I4/m Ti₅Te₄(100) on top of Fm3̄m TaN(100) was studied in r2SCAN+rVV10, where its work of separation (WoS) equals 0.539 J/m2, its shortest interfacial contact distance equals 2.85 angstrom and its work function difference (Ti₅Te₄ minus TaN) equals 0.625 eV.

Within r2SCAN+rVV10, I4/mcm Ta₅Si₃(110) on top of Fm3̄m Ag(110), fit 3 is found to have a work of separation (WoS) of 2.85 J/m2, a shortest interfacial contact distance of 2.47 angstrom and a work function difference (Ta₅Si₃ minus Ag) of -0.0127 eV.

P3̄m1 Ag₂F(011̄1) on top of Fm3̄m Cu(110), fit 4 was studied in r2SCAN+rVV10, where its work of separation (WoS) equals 1.92 J/m2, its shortest interfacial contact distance equals 2.06 angstrom and its work function difference (Ag₂F minus Cu) equals 0.261 eV.

Within r2SCAN+rVV10, Cmc2₁ WP₂(021) on top of Fm3̄m TiN(100), fit 2 is found to have a work of separation (WoS) of 1.69 J/m2, a shortest interfacial contact distance of 2.52 angstrom and a work function difference (WP₂ minus TiN) of 2.41 eV.

P-4m2 InGaAs2(100) [zincblende (110)] on I4/mmm Ba2PbO4(001) was studied in r2SCAN+rVV10, where its work of separation (WoS) equals 0.701 J/m2, its shortest interfacial contact distance equals 1.77 angstrom and its interface dipole equals 2.24 eV.

Fm-3m Au(110) on Pmn21 Cu2HgSiS4(010) was studied in r2SCAN+rVV10 (remark: this method failed a lab check: work of separation), where its work of separation (WoS) equals 0.909 J/m2.

P-3m1 Co2AlSi2(11-20) on P63/mmc Ru(10-11), fit 4 was studied in r2SCAN+rVV10, where its work of separation (WoS) equals 4.54 J/m2, its shortest interfacial contact distance equals 2.33 angstrom and its work function difference (Co₂AlSi₂ minus Ru) equals -0.0387 eV.

Within r2SCAN+rVV10, Cu(001)/TaN-terminated ε-Fe2N-type Ta₂N(112̄1) is found to have an interfacial cleavage energy of 3.34 J/m2, a metal–substrate work of adhesion Wa (not exceeding 2σ_metal) of 3.34 J/m2, a wetting angle of 49.2 degrees and an equilibrium interfacial distance d0 of 2.09 angstrom.

Within r2SCAN+rVV10, Pm-3m ErMg(100) on Pnma NiSi(001) is found to have a work of separation (WoS) of 3.70 J/m2, a shortest interfacial contact distance of 2.62 angstrom and a work function difference (ErMg minus NiSi) of -1.69 eV.

P2₁2₁2 Pd₇Se₄(110) on top of P2₁3 CoSi(111) was studied in r2SCAN+rVV10, where its work of separation (WoS) equals 2.93 J/m2, its shortest interfacial contact distance equals 2.25 angstrom and its work function difference (Pd₇Se₄ minus CoSi) equals 0.0290 eV.

Pm3̄m SrHg(110) on top of Pm3̄n Mo₃Si(110) was studied in r2SCAN+rVV10, where its work of separation (WoS) equals 2.22 J/m2, its shortest interfacial contact distance equals 2.74 angstrom and its work function difference (SrHg minus Mo₃Si) equals -1.02 eV.

Within r2SCAN+rVV10, Fm3̄m Co₂FeAl(110) on top of P2₁3 RhSi(110), fit 3 is found to have a work of separation (WoS) of 3.67 J/m2, a shortest interfacial contact distance of 2.14 angstrom and a work function difference (Co₂FeAl minus RhSi) of -0.234 eV.

Within r2SCAN+rVV10, Fm-3m Ag(110) on Fd-3m Y2Ti2O7(110) (remark: this method failed a lab check: work of separation) is found to have a work of separation (WoS) of 0.619 J/m2.

Within r2SCAN+rVV10, Sn(100) on SnO2-ended BaSnO3(001) (cubic perovskite structure) (remark: this method failed a lab check: a work of adhesion's change between two substrates) is found to have an interfacial cleavage energy of 1.03 J/m2, a metal–substrate work of adhesion Wa (not exceeding 2σ_metal) of 1.03 J/m2 and a wetting angle of 43.3 degrees.

Fm3̄m NbN(100) on top of R3̄m RbSmSe₂(101̄4) was studied in r2SCAN+rVV10 (remark: this method failed a lab check: work of separation), where its work of separation (WoS) equals 0.952 J/m2.

Within r2SCAN+rVV10, P6₃/mmc C(0001) on top of C2/m Ga₂O₃(100) (remark: this method failed a lab check: work of separation) is found to have a work of separation (WoS) of 0.376 J/m2.